La$_{2}$PAs (No. 123), neutral arsenic vacancy, 32-site supercell, all Δμ = 0 relative to the elemental phases
functional: vdW-DF2
remark: doubtful: it includes the strain energy of another functional's geometry
defect formation energy: 3.04 eV

LuY$_{2}$La$_{3}$O$_{9}$ (No. 156), neutral lutetium-on-yttrium antisite (site 1 of 2), 30-site supercell, all Δμ = 0 relative to the elemental phases
functional: r2SCAN+D3(BJ)
defect formation energy: 0.18 eV

AlGaP$_{2}$ (No. 156), neutral phosphorus vacancy (site 7 of 8), 48-site supercell, all Δμ = 0 relative to the elemental phases
functional: HSE06
remark: doubtful: it includes the strain energy of another functional's geometry
defect formation energy: 4.57 eV

Zn$_{3}$S$_{2}$Te (No. 44), neutral tellurium-on-sulfur antisite, 30-site supercell, all Δμ = 0 relative to the elemental phases
functional: HSE06
remark: doubtful: it includes the strain energy of another functional's geometry
defect formation energy: 1.02 eV

Nb$_{5}$S$_{2}$ (No. 139), neutral niobium vacancy (4-fold site), in the niobium-rich limit, using a cell of 35 atoms
functional: r²SCAN
defect formation energy: 1.38 eV

Hf2Mn3Ge (R-3m), neutral Hf vacancy, 24-atom cell, from the pure elements
functional: HSE06
remark: doubtful: it includes the strain energy of another functional's geometry
defect formation energy: 2.42 eV

ZnCu$_{2}$CaBa$_{2}$O$_{6}$ (No. 123), neutral zinc self-interstitial, 48-site supercell, all Δμ = 0 relative to the elemental phases
functional: MACE-MPA-0 (machine-learned potential)
remark: doubtful: the cell, or its vacuum, may be too small for this result
defect formation energy: 0.47 eV

NiPdPt$_{6}$ (No. 123), neutral platinum vacancy (next to 4 Ni and 8 Pt), 32-site supercell, all Δμ = 0 relative to the elemental phases
functional: r²SCAN
remark: doubtful: the cells may be in different spin or electronic states, so their differences needn't come from the stated change
defect formation energy: 0.93 eV

CuPt$_{4}$La$_{2}$Si$_{3}$ (No. 21), neutral lanthanum vacancy, 40-site supercell, all Δμ = 0 relative to the elemental phases
functional: MACE-MPA-0 (machine-learned potential)
remark: doubtful
defect formation energy: 4.16 eV

Mg2Cd2S3Se (Cmmm), neutral S vacancy (next to 4 Cd and 2 Mg), 32-atom cell, from the pure elements
functional: HSE06
remark: doubtful: it includes the strain energy of another functional's geometry
defect formation energy: 2.54 eV

Al$_{2}$In$_{5}$As$_{7}$ (No. 119), neutral arsenic-on-indium antisite (site 1 of 3), 28-site supercell, all Δμ = 0 relative to the elemental phases
functional: r²SCAN
defect formation energy: 2.10 eV

LiH$_{3}$N$_{3}$C$_{3}$O$_{3}$Cl (No. 160), neutral hydrogen vacancy, 28-site supercell, all Δμ = 0 relative to the elemental phases
functional: r²SCAN
defect formation energy: 2.93 eV